First-principles data

When a substrate-free ZrO2 film 6 cation layers thick, cut parallel to the (100) plane of the antipolar Pbca crystal (orientation given for a 10.1 × 5.3 × 5.1 Å bulk cell, each surface carrying 2 adsorbed NH3 per 27 Å²) is calculated with r2SCAN+rVV10 (remark: not checked against measurements), the surface excess stress parallel to the cell edge of length 5.08 Å (positive values indicate tension) is -1.61 N/m, the tension-positive surface stress at right angles to the cell's 5.08 Å side is -0.64 N/m and the absolute in-plane shear surface stress parallel to the 5.08 Å cell edge is 0.00 N/m.